crystal & symmetry & case & method & remark & ²⁷Al quadrupolar coupling constant [MHz] & N↑ − N↓ in the atom's Voronoi cell [electrons] \\
\hline
wurtzite AlN & P63mc & Zr on Al's site next to a vacancy of Al, charge +1, spin 3/2, about Cs symmetry, nucleus: Al with 4 N at 1.88 to 1.89 Å, 1.89 Å from the atom with the most spin, mean of 2 alike & r²SCAN on HSE06 geometries & the ground state is unsure & 3.82 & 0.001 \\